glassy GeSe2, reaction Se-Se + H2 → Se-H + H-Se of one molecule with one Se-Se bond, at one 2.35 Å bond picked as typical, with the attacked Se bonded to 1 Se and 1 Ge, and the leaving Se to 1 Se and 1 Ge at an angle of 94° to the bond, at the transition state by r²SCAN+rVV10 (remark: a learned potential made the glass; other bonds change too) → imaginary frequency (rest of the glass fixed) 239 cm^-1, r(Se_attacked···Se_leaving) 4.33 angstrom, distance of the molecule's attacking hydrogen atom from the attacked selenium atom 2.17 angstrom, H–H separation between the attacking and transferring atoms of the molecule 0.80 angstrom, d(Se_leaving–H_transferred) 2.13 angstrom
GaAs(110) (clean surface), N atom (bonded to 2 C and Si, and to Ga of the surface) of intact adsorbed SiMe2(NMe2)2, adsorbate coverage of 0.74 per nm² by HSE06 ΔSCF on r²SCAN+rVV10 geometries (remark: its lab check passed, but had no case like this) → BE(N 1s) relative to E_vac of the surface prior to adsorption (single-line experimental calibration) 404.39 eV
TiSi2 (Cmcm, #63), C49, axes ordered a < c < b, [010] uniaxial tension, transverse and shear stresses relaxed by r²SCAN → dilatation at 26.2% applied strain in tension 17.3 %, dilatation at 27.5% applied strain in tension 17.6 %
amorphous Al2O3 on amorphous InGaZnO4, added S atom (bonded to 1 O at 1.71 Å, 1 In at 2.43 Å, 1 Zn at 2.57 Å and 1 Ga at 2.65 Å; 0.7 Å into the amorphous InGaZnO4 from the interface) at an O vacancy with added S (charge +2; 0.7 Å into the amorphous InGaZnO4 from the interface) in a stack by r²SCAN ΔSCF on HSE06 geometries (remark: atoms' shifts narrowly missed their lab check; one small model of the interface; includes a wider rearrangement of the stack; atoms move off their sites) → S 2p3/2 BE vs. amorphous InGaZnO4 VBM (calibrated to one measured line) 162.12 eV
parallel-aligned van der Waals bilayer of MoSi2N4 with an AbBcBbA bottom layer and a BcCaCcB top layer, biaxially strained by +2%, stacking written from the bottom layer up, anion sites capitalized by rev-vdW-DF2 with spin-orbit coupling (remark: not checked against measurements) → V_top − V_bottom (mean electrostatic potential at each layer's atoms) 165.9 mV
Be-substituted cubic BN (F-43m) ([Be] = 2.7×10²¹ cm⁻³, 3.12% of B sites), neutral dopants in a periodic supercell, undoped r2SCAN lattice parameters, without SOC by TASK on r²SCAN geometries (remark: the same calculation in HSE06 missed its lab check) → theoretical ΔEg on doping (host-like band edges) -0.016 eV
HfO2 (Pca21), interstitial O next to interstitial O, charge -4, at a 3-fold site of O, C1 symmetry, local vibrational mode: the only one found about its light atoms by r²SCAN (remark: may lie within the host's longitudinal optical band) → fraction of the mode's kinetic energy on a nearby O atom 0.25, proportion of the vibrational mode's kinetic energy carried by the defect O with the larger separation from its closest Hf 0.20, normalised kinetic energy distribution (KED) weight in the mode for a neighbouring O atom 2.33 Å away from the defect's O 0.16, normalised kinetic energy distribution (KED) weight in the mode for a neighbouring O atom 2.52 Å away from the defect's O 0.04, normalised kinetic energy distribution (KED) weight in the mode for a neighbouring O atom 2.55 Å away from the defect's O 0.04, mode kinetic energy fraction on the defect O with the shorter nearest-neighbor O–Hf distance 0.03
MgO (Fm-3m, #225), point defect Co_Mg, q = +2, S = 1/2, approximately D3d symmetry by r²SCAN on HSE06 geometries → net spin magnetization summed over all Co sites 0.96 electrons, net spin magnetization summed over all Mg sites 0.01 electrons, net spin magnetization summed over all O sites 0.03 electrons
Au monomer at a close-packed step on V(110) by PBEsol (remark: the same calculation in r2SCAN+rVV10 missed its lab check on metal adatoms) → ΔE_ads at the bottom of the step, from the free atom (negative for exothermic adsorption) -4.859 eV
single Ni atom adsorbed on free-standing pentagonal PdS2 monolayer by r²SCAN+rVV10 + SOC (remark: such values missed their lab check) → (+1/0) thermodynamic transition level above the valence band edge -0.73 eV, (+1/0) thermodynamic transition level below the conduction band edge 2.14 eV, absolute (+1/0) transition level (vacuum level = 0) -6.48 eV, (0/-1) thermodynamic transition level above the valence band edge 1.34 eV, (0/-1) thermodynamic transition level below the conduction band edge 0.07 eV, absolute (0/-1) transition level (vacuum level = 0) -4.40 eV
bixbyite In2O3, point defect As_O, charge state +3, off-site As (interstitial–vacancy-like), free-carrier scattering neglected, defect concentration 1×10²⁰ cm⁻³ by PBEsol (partly with r²SCAN force constants) + T-matrix and Boltzmann transport (remark: the same calculation in r2SCAN missed its lab check on dopants that give free carriers; the defect's scattering is probably a little low) → relative lowering of the 300 K lattice thermal conductivity 46 %, excess thermal resistivity at 300 K 65 m K/kW
α-cristobalite SiO2(101) surface with 4.9 single silanol groups/nm², reaction O-H* + SnEt4 → O-SnEt3* + C2H6 (first ligand exchange), in-plane supercell area of 1.63 nm² by r²SCAN+rVV10 → vacuum-referenced highest occupied level of the unreacted slab -8.31 eV, pre-reaction slab LUMO (vs. vacuum) -1.60 eV, transition-state shift in the cell's outward dipole with respect to the surface before the reaction step 0.76 e Å
amorphous In-Ga mixed oxide with a molar In-to-Ga ratio of 1:2, In atom (bonded to 5 O; to 6 O without the defect; 3.85 Å from the defect) at interstitial H (charge -1; as H on metal; nearest metals Ga at 1.5 Å, Ga at 1.9 Å, Ga at 2.8 Å, In at 3.0 Å and Ga at 3.1 Å) by HSE06 on r²SCAN geometries (remark: such values missed their lab check, which had only other elements; a learned potential made the glass; usually not the lowest form at this charge) → quadrupole coupling constant C_Q of ¹¹⁵In -285 MHz
ZnTe (F-43m), vacancy of Te next to a vacancy of Te, in its lowest form at each charge by DD-r²SCAN (remark: not checked against measurements) → charge-state +2 relaxation volume, Fermi level pinned to the valence band edge 20.6 Å³, relaxation volume ΔV_rel of the +2 charge state, Fermi energy at the conduction band edge 54.4 Å³, minimum dE_f/dε over defect orientations for biaxial tensile strain in the (001) plane, q = +2, EF at the VBM -61 meV/%, maximum dE_f/dε over defect orientations for biaxial tensile strain in the (001) plane, q = +2, EF at the VBM -59 meV/%, strain derivative of the defect formation energy for uniaxial stress along [110] (tensile strain positive), charge state +2, EF at the VBM, minimum over defect orientations -51 meV/%, upper limit over orientations of the formation energy vs. tensile strain slope, uniaxial stress along [110], charge +2, Fermi energy at the valence band edge -10 meV/%
reaction in which aqueous H2O2 retains its O–O bond while splitting the Zr–N bond of a ZrF3-NH2 cluster mimicking an oxidized zirconium nitride surface, pathway with the entering group first bound to the metal, at 1 M etchant with 3 more explicit waters by ωB97M-V/SMD//B3LYP-D4 (remark: this method missed its lab check; the metal has fewer neighbors than in many solids, so may react far more easily than its film; the metal may hold too few waters; ωB97M-V's barriers on metals are below measured ones) → gas-phase electronic contribution to ΔG‡ at 25 °C 70.8 kJ/mol, implicit solvation contribution to the free energy barrier at 25 °C -27.9 kJ/mol, ΔZPVE term in ΔG‡ (25 °C) 1.4 kJ/mol, ΔH‡_thermal (25 °C, excl. ZPE) -1.7 kJ/mol, entropy term (-TΔS) of the free energy barrier at 25 °C 4.9 kJ/mol
aqueous-phase reaction between H2O and Se(GeH3)(GeH2OH) forming SeH(GeH3) and GeH2(OH)2, undissociated species, c = 1 mol/L, pure H2O as implicit solvent only by DLPNO-CCSD(T)/CBS//B3LYP-D4 plus ωB97M-V/SMD solvation (remark: checked against only a few measurements) → ΔG of reaction (25 °C) 19.9 kJ/mol
a free-standing (010) film of 6 cation layers cut from polar orthorhombic (Pca21) ZrO2, polar axis c, 2×1 cell, bare, doped with 2 Y for Zr and 1 O vacancy per 54 Å² cell, dopants in the middle layers by one-shot HSE06 on r²SCAN+rVV10 orbitals and geometries (remark: not checked against measurements; the doped film is only metastable; includes a rearrangement of a face) → dopant formation energy with bixbyite Y2O3 as source and monoclinic ZrO2 as sink -0.182 eV per Y
bare Pt(111), ordered monolayer of the alcohol C4H10O (R-OH → RO* + ½ H2, R = butyl), 3.75 molecules per nm², 1 per cell by rev-vdW-DF2 (remark: this kind of calculation missed its lab check) → coating thickness t (highest atom of the surface before coating to highest atom of the monolayer, H ignored) 4.7 angstrom
reaction SiH3CH3* → CH3* + SiH3* on Si-terminated MnP-type RhSi(011) (axes b < a < c) precovered with 8.8 Cl per nm², in-plane cell area 1.58 nm² by rev-vdW-DF2 (remark: this method missed its lab check on clean surfaces' barriers; the saddle has no imaginary mode on a rigid slab; it binds differently on the clean surface) → change in transition-state energy from the clean surface, with both energies relative to the gas -0.86 eV
Al(CH3)2Cl + CH3CH2OH → Al(CH3CH2O)(CH3)2 + HCl (gas-phase protonolysis) by PW6B95-D3(BJ)//ωB97X-D3(BJ) → molar reaction enthalpy ΔrH at T = 298 K 29.4 kJ/mol
HfO2:(Sr,W) in the polar Pca2₁ phase, on 3.12% and 3.12% of cation sites respectively, zero external stress, one special quasi-random Hf30SrWO64 cell, domain-wall-free switching with interchange of the spacer and polar layers by r²SCAN (remark: not checked against measurements; another path to the same state is lower) → ΔEsw (switching barrier) 44.6 meV per formula unit
Ta2C (P-3m1, #164), vacancy-mediated migration of antimony, substitutional on the Ta site, paired with V_Ta by RPBE on r²SCAN geometries (remark: not checked against measurements) → vacancy–solute binding energy, positive for attraction 2.02 eV
NbAl3 (I4/mmm, #139), D0₂₂, relaxed at constant pressure 4 GPa by r²SCAN → lattice parameter a 3.798 angstrom, cell length c 8.488 angstrom
solid Ni(hfac)2(MeCN)2, molecular crystal, space group Cmce, 2 formula units per primitive cell by rev-vdW-DF2 (remark: this method missed its lab check on differences between like compounds; this functional's sublimation energies depend on the pseudopotentials) → electronic energy change on sublimation (no vibrational terms) 173.0 kJ/mol, ΔH_sub(298 K) estimated as ΔE_static − 2RT 168.0 kJ/mol, rigid-molecule static sublimation energy (in-crystal molecular geometry) 179.0 kJ/mol, energy of the gas-phase optimised molecule relative to the isolated molecule in its crystal conformation -6.1 kJ/mol
neutral Sn–O bond hydrolysis in Sn(OH)–OSnOH (SnO cluster model) in water, neat H₂O, hydrolytic route, 3 added explicit H₂O by ωB97M-V/SMD//B3LYP-D4 (remark: this method missed its lab check; includes the metal's uptake of water; the metal may hold too few waters; forms with a further bridge, which can be much lower, were left out) → complexation free energy at 25 °C (reactant complex minus separated reactants) -76.0 kJ/mol, ΔG of the product complex vs. separated reactants (25 °C) -60.4 kJ/mol
splitting of adsorbed CH3CHCHC into adsorbed CH2CHCHC and one hydrogen adatom on the silicon-terminated (10-11) plane of hexagonal MoSi2 by harmonic transition-state theory on optB88-vdW//rev-vdW-DF2 (remark: the same calculation in rev-vdW-DF2 missed its lab check on barriers) → log10(kf/s⁻¹) at 200 °C 0.8, log10(kf/s⁻¹) at 300 °C 2.9, log10(kf/s⁻¹) at 400 °C 4.4, log10 of the site-normalized backward rate constant in s⁻¹ at unit coverages, 300 °C 2.3
VAl3 (I4/mmm), D022 structure by r²SCAN → q_Bader(V), 12-fold Al-coordinated site -0.04 e, QTAIM atomic charge of Al at the site neighbouring 4 V and 8 Al 0.12 e, net Bader atomic charge of Al, site with 8 Al plus 4 V nearest neighbors -0.04 e
AlH(CH3)2 + CH3SH → AlH(CH3S)(CH3) + CH4 (gas-phase protonolysis) by ωB97X-D3(BJ) → ΔS_rxn at 298 K and 1 bar -31.7 J/(mol K), ΔZPE_rxn 8.3 kJ/mol
polar orthorhombic (Pca21) Hf0.5Zr0.5O2 with Tm on 6.25% of the cation sites and compensating vacancies on 1.56% of the O sites, mechanically free, single Hf15Zr15Tm2O63 SQS, monodomain, long axis as 1, polarization as 3, sign of P taken from the fluorite reference by PBEsol (remark: not checked against measurements) → 33 component of the piezoelectric strain tensor d -2.1 pm/V, 31 component of the piezoelectric strain tensor d -1.6 pm/V, 32 component of the piezoelectric strain tensor d -2.6 pm/V, 15 component of the piezoelectric strain tensor d -2.3 pm/V, 24 component of the piezoelectric strain tensor d 8.6 pm/V, d33,f (clamped film, along c) -3.54 pm/V
CuCl(110), reaction Cu* + Cl* + H(Me2amd)(g) → Cu vacancy + Cu(Me2amd)(g) + HCl(g) (Me2amd = N,N'-dimethylacetamidinate) at a top Cu atom (originally bonded to 3 Cl), surface area of 1.60 nm² per cell by ωB97M-V//r²SCAN+rVV10 (remark: r2SCAN+rVV10 missed its lab check on which materials etch; the whole slab distorted, so it may not be the real surface) → overall energy of reaction per atom etched 3.75 eV
ordered GeSe0.25S0.75 (P-1, #2), point defect K_Ge, chemically ordered alloy, 2i position bonded to 3 sulfur atoms at 2.44 Å on average, referenced to the pure elemental phases by rev-vdW-DF2 with HSE06 band edges (remark: not checked against measurements) → energy of defect formation with the Fermi level at the gap centre -1.55 eV, thermodynamically stable charge state at EF = E_VBM + Eg/2 -1 e
AlSb (F-43m) with O on 3.12% of the Sb sites (5.4×10²⁰ cm⁻³), periodic array of neutral dopants, at the undoped r2SCAN+rVV10 lattice, site symmetry 3m, no spin-orbit coupling by LAK on r²SCAN geometries (remark: not checked against measurements) → O character at the bottom of the conduction band 0.3 %, CBM spin splitting (minority − majority) 0.020 eV